Relaxed structures from a DFT study of a regular Si-O bond near the interface of amorphous Y2O3 on amorphous SiO2

They can include metastable forms and reference structures, such as a clean host or a free molecule. Learned potentials proposed many of the starting structures, and made any amorphous part.

A reaction's end (HO130Si35Y40, net moment 1 μB), relaxed in HSE06:
206
Lattice="11 0 0 0 11 0 0 0 24.2653" pbc="T T T"
Y 1.199 0.95 0.004
Si 1.226 5.878 0.159
Y 9.039 6.692 0.432
O 10.394 2.279 0.536
O 10.758 5.288 0.523
Y 7.284 9.64 0.494
Si 4.257 0.887 0.621
O 1.292 7.419 0.689
O 6.942 7.546 0.663
O 8.695 0.269 1.009
O 2.367 5.14 1.04
O 5.654 0.264 1.073
O 5.503 4.559 1.223
Y 5.122 6.665 1.161
O 9.134 8.581 1.454
O 3.262 1.588 1.725
O 7.928 3.062 1.691
O 3.825 8.359 1.697
O 0.771 0.082 1.905
Y 3.741 3.737 2.107
Y 10.052 3.962 2.273
O 8.612 5.828 2.337
O 6.84 9.648 2.627
Y 7.122 1.086 2.651
Y 2.068 7.069 2.819
Y 10.133 9.987 2.785
O 5.543 2.673 3.11
Y 7.628 7.722 3.144
Y 6.92 4.42 3.212
O 5.878 6.436 3.285
Y 1.845 1.085 3.464
O 0.447 2.852 3.555
Y 4.78 9.435 3.636
O 3.3 5.204 3.653
O 0.72 8.621 3.721
O 0.51 5.748 3.797
O 8.857 0.513 3.952
O 8.784 3.811 4.346
O 9.024 8.758 4.447
O 3.284 10.748 4.416
O 6.034 0.361 4.478
O 3.36 7.928 4.464
O 2.936 2.55 4.869
Y 1.662 4.351 5.031
Y 10.435 7.205 4.972
Y 9.946 2.056 5.102
Y 5.064 2.182 5.178
Y 4.561 6.202 5.171
O 6.285 8.386 5.231
O 0.642 0.37 5.278
O 5.993 4.304 5.383
Y 1.942 9.365 5.422
Y 7.572 10.235 5.375
O 9.155 6.247 6.408
O 0.471 3.019 6.535
Y 7.928 4.455 6.537
O 2.935 5.478 6.506
O 8.277 2.161 6.59
O 0.674 7.894 6.62
Y 2.094 1.446 6.747
O 4.287 1.5 7.167
O 4.16 8.197 7.394
O 6.623 10.45 7.418
Y 6.349 7.991 7.473
O 2.136 10.384 7.51
O 6.664 5.879 7.958
Y 2.317 7.03 7.965
Y 0.039 9.981 8.341
Y 7.658 1.179 8.381
Y 9.945 6.729 8.381
O 8.965 8.888 8.393
Y 4.327 10.296 8.386
Y 10.892 3.252 8.627
O 9.052 4.491 8.612
O 0.819 5.341 8.719
Y 4.284 2.873 8.834
O 9.898 1.133 8.921
O 2.101 2.186 8.93
O 6.509 2.901 9.249
O 0.564 8.126 9.189
O 5.859 8.779 9.505
Y 7.231 4.928 9.835
O 4.599 1.081 9.922
O 8.593 6.865 10.341
O 2.754 7.011 10.27
Y 7.825 9.086 10.301
O 3.229 9.748 10.336
O 0.699 10.645 10.353
O 7.732 0.255 10.467
O 3.6 4.179 10.572
Y 1.617 5.224 10.684
Y 2.544 0.804 10.84
O 0.151 3.417 10.921
O 5.495 6.03 11.014
Y 9.891 0.749 11.089
Y 4.562 8.082 11.126
Y 1.321 8.618 11.1
Y 6.159 1.57 11.483
O 10.97 6.513 11.492
O 9.741 9.48 11.624
Si 4.662 4.797 11.659
Si 9.387 6.404 11.689
O 8.731 4.913 11.878
O 5.746 3.66 11.951
O 8.296 2.307 12.052
O 0.847 1.468 12.392
O 6.427 9.062 12.375
Si 0.474 3.014 12.467
O 4.143 0.971 12.579
O 3.055 8.395 12.798
Si 8.71 3.604 12.887
O 1.645 4.069 12.923
O 3.703 5.453 12.883
O 8.933 7.353 12.944
Si 9.54 8.858 13.095
O 10.217 3.352 13.424
O 0.029 8.713 13.737
Si 2.401 5.208 13.823
Si 6.889 9.713 13.778
O 6.249 0.256 13.855
O 8.528 9.851 13.865
Si 4.595 0.473 14.024
O 1.358 6.451 13.996
H 4.752 3.47 14.085
O 7.801 4.02 14.136
Si 3.457 8.601 14.331
O 4.113 10.039 14.526
Si 0.855 7.783 14.796
O 4.457 7.454 14.923
O 6.574 8.877 15.131
O 4.121 1.465 15.204
O 6.822 6.263 15.194
O 2.689 4.758 15.333
O 2.142 8.594 15.277
Si 7.358 4.777 15.476
Si 5.904 7.504 15.658
O 0.102 4.214 15.947
O 6.145 3.933 16.104
O 10.965 7.541 16.107
Si 1.655 4.137 16.413
O 1.992 2.575 16.454
O 8.615 4.805 16.507
Si 3.35 1.737 16.593
O 9.386 2.293 16.843
Si 9.848 3.839 16.904
O 2.835 0.409 17.341
O 6.884 1.679 17.324
O 5.779 7.465 17.29
Si 5.925 3.003 17.387
O 4.373 2.62 17.473
Si 10.593 7.9 17.637
O 9.094 8.487 17.639
O 1.748 4.931 17.826
Si 8.405 1.56 17.905
O 4.175 9.337 17.971
O 8.948 0.068 18.136
O 6.801 9.696 18.093
O 10.367 4.049 18.433
Si 5.58 8.675 18.358
O 0.535 8.951 18.432
O 10.683 6.551 18.479
Si 8.346 9.625 18.497
Si 3.442 10.625 18.598
O 6.354 3.843 18.703
Si 0.454 5.181 18.798
O 4.501 0.624 19.288
O 8.394 2.313 19.341
O 2.401 10.124 19.72
Si 7.183 3.2 19.939
Si 1.097 9.204 19.936
O 5.598 8.437 19.965
O 8.485 9.252 20.075
O 0.905 5.215 20.331
Si 5.013 1.119 20.73
O 6.169 2.24 20.736
O 1.363 7.806 20.727
O 0.053 10.06 20.837
O 7.742 4.366 20.876
O 3.288 6.05 21.038
Si 1.706 6.291 21.237
O 8.38 6.886 21.331
Si 5.471 9.198 21.422
O 5.661 10.811 21.384
O 3.768 1.778 21.505
Si 8.303 8.49 21.467
O 5.873 6.081 21.632
Si 7.421 5.65 21.796
Si 4.379 5.786 22.204
O 4.191 8.826 22.216
O 6.91 8.869 22.226
Si 10.689 10.03 22.421
O 4.41 4.172 22.506
O 9.443 8.938 22.561
Si 3.653 2.76 22.79
O 1.311 6.041 22.775
O 10.185 0.456 23.033
O 8.023 1.9 23.323
O 7.761 5.268 23.321
O 0.995 9.774 23.277
O 2.217 2.713 23.411
O 4.037 6.6 23.529
O 4.742 2.173 23.925
Y 2.865 8.723 23.926
Y 6.795 3.415 24.124
O 3.281 10.9 24.108
Si 9.248 1.347 24.159

A reaction's end (HO130Si35Y40, net moment 1 μB), relaxed in HSE06:
206
Lattice="11 0 0 0 11 0 0 0 24.2653" pbc="T T T"
Y 1.227 0.945 0.007
Si 1.235 5.865 0.182
O 10.775 5.243 0.535
Y 9.033 6.638 0.513
Y 7.298 9.602 0.497
Si 4.301 0.886 0.583
O 10.424 2.268 0.581
O 1.273 7.4 0.725
O 6.962 7.486 0.705
O 8.697 0.254 0.948
O 5.72 0.295 0.998
O 2.394 5.135 1.043
O 5.518 4.546 1.237
Y 5.118 6.649 1.187
O 9.141 8.549 1.45
O 3.327 1.571 1.713
O 7.98 3.084 1.72
O 3.824 8.343 1.713
O 0.858 0.045 1.889
Y 3.768 3.719 2.13
Y 10.133 3.905 2.25
O 8.681 5.793 2.474
Y 7.157 1.069 2.642
O 6.806 9.631 2.598
Y 10.197 9.948 2.731
Y 2.105 7.048 2.828
O 5.567 2.661 3.117
Y 7.61 7.726 3.186
Y 6.951 4.39 3.269
O 5.893 6.392 3.293
Y 1.93 1.053 3.453
O 0.487 2.801 3.547
O 3.306 5.199 3.652
O 0.512 5.662 3.748
O 0.747 8.573 3.708
Y 4.845 9.433 3.734
O 8.947 0.49 3.786
O 9.079 8.762 4.394
O 6.168 0.396 4.524
O 3.377 7.924 4.473
O 3.358 10.752 4.499
O 8.629 3.574 4.656
O 2.977 2.548 4.847
Y 10.419 7.139 4.881
Y 1.682 4.324 5.028
Y 10.041 1.876 5.106
O 0.748 0.328 5.2
Y 5.091 2.162 5.187
Y 4.571 6.189 5.167
O 6.328 8.361 5.194
O 5.945 4.327 5.38
Y 1.936 9.343 5.424
Y 7.778 10.279 5.403
O 9.045 6.341 6.345
O 0.509 2.973 6.55
O 2.952 5.46 6.494
O 0.665 7.749 6.548
O 8.954 0.695 6.609
Y 7.823 4.544 6.596
Y 2.158 1.438 6.745
O 4.305 1.462 7.171
Y 6.371 8.059 7.413
O 4.162 8.236 7.359
O 6.497 10.394 7.419
O 2.07 10.389 7.508
Y 2.336 7.034 7.91
O 6.691 5.973 7.986
O 6.779 3.032 8.225
Y 7.737 1.009 8.312
Y 10.014 6.806 8.264
Y 10.95 10.154 8.316
Y 4.364 10.305 8.347
O 8.938 8.937 8.387
O 9.183 4.546 8.505
Y 0.017 3.306 8.652
O 0.883 5.399 8.741
Y 4.547 2.859 8.806
O 2.228 2.192 8.936
O 9.938 1.308 9.09
O 0.563 8.249 9.102
O 5.883 8.759 9.506
Y 7.384 4.912 9.709
O 4.851 1.076 9.886
O 2.811 7.055 10.177
O 8.699 6.834 10.291
Y 7.855 9.023 10.281
O 0.734 10.731 10.349
O 3.284 9.807 10.384
O 7.764 0.224 10.451
O 3.638 4.167 10.574
Y 1.713 5.285 10.7
Y 2.593 0.885 10.783
O 0.236 3.51 10.951
O 6.029 3.466 10.953
O 5.614 5.991 11.035
Y 1.357 8.687 11
Y 9.943 0.804 11.148
Y 4.59 8.048 11.067
Si 4.939 4.589 11.445
O 0.065 6.58 11.504
Y 6.248 1.33 11.579
O 9.735 9.535 11.571
Si 9.482 6.412 11.658
O 8.834 4.91 11.867
O 8.307 2.29 12.113
O 0.981 1.562 12.395
O 6.404 9.018 12.365
Si 0.551 3.092 12.489
O 4.176 0.996 12.563
O 2.995 8.155 12.745
Si 8.766 3.613 12.886
O 8.975 7.389 12.88
O 1.626 4.241 12.992
O 4.566 4.501 13.034
Si 9.541 8.91 13.034
O 10.256 3.328 13.442
H 5.051 5.075 13.63
O 0.027 8.886 13.683
Si 6.866 9.639 13.776
O 8.491 9.838 13.835
O 6.207 0.171 13.851
Si 4.549 0.388 13.988
Si 1.986 5.477 14.02
O 7.783 4.063 14.076
O 0.668 6.407 14.333
Si 3.38 8.461 14.261
O 3.992 9.939 14.356
O 4.436 7.389 14.892
Si 0.621 7.936 14.867
O 6.546 8.823 15.138
O 4.161 1.336 15.216
O 6.725 6.199 15.214
O 2.092 8.435 15.241
Si 7.323 4.73 15.464
O 2.484 4.937 15.46
Si 5.849 7.471 15.683
O 6.135 3.812 16.034
O 0.032 4.138 16.073
O 10.672 8.123 16.132
O 2.006 2.519 16.222
Si 3.332 1.689 16.546
Si 1.597 4.043 16.468
O 8.549 4.79 16.51
O 9.335 2.29 16.956
Si 9.757 3.845 17.012
O 6.837 1.609 17.35
O 5.69 7.466 17.307
O 2.774 0.423 17.369
O 4.326 2.606 17.425
Si 5.891 2.942 17.363
Si 10.556 8.01 17.725
Si 8.346 1.506 17.967
O 1.736 4.563 17.996
O 9.01 8.327 18.04
O 4.114 9.358 18.013
O 6.752 9.669 18.119
O 8.903 0.011 18.159
O 0.028 6.561 18.174
Si 5.513 8.674 18.392
O 10.188 4.188 18.54
O 0.469 9.057 18.536
Si 8.262 9.617 18.644
Si 3.398 10.661 18.636
O 6.327 3.806 18.661
Si 0.455 5.155 18.815
O 4.474 0.665 19.291
O 8.315 2.255 19.403
O 2.37 10.195 19.784
Si 7.128 3.211 19.947
O 5.544 8.443 19.998
Si 1.073 9.267 20.021
O 8.32 9.445 20.253
O 0.807 5.316 20.361
Si 4.96 1.149 20.75
O 6.099 2.291 20.772
O 7.699 4.421 20.822
O 1.348 7.859 20.779
O 10.999 10.078 20.913
O 3.251 6.071 21.043
Si 1.677 6.338 21.267
O 8.321 6.96 21.341
O 5.595 10.829 21.398
O 3.702 1.804 21.506
Si 5.381 9.217 21.452
O 5.843 6.1 21.635
Si 8.199 8.553 21.57
Si 7.395 5.681 21.789
Si 4.35 5.812 22.21
O 4.066 8.845 22.183
O 6.786 8.867 22.321
O 4.369 4.202 22.503
Si 10.643 10.04 22.493
O 9.344 9.003 22.657
Si 3.63 2.787 22.797
O 1.304 6.058 22.802
O 10.216 0.506 23.039
O 8.087 1.985 23.309
O 7.763 5.271 23.3
O 0.945 9.745 23.341
O 2.209 2.739 23.45
O 4.036 6.632 23.538
O 4.753 2.188 23.888
Y 2.844 8.722 23.972
Y 6.807 3.422 24.144
O 3.308 10.902 24.083
Si 9.269 1.37 24.16
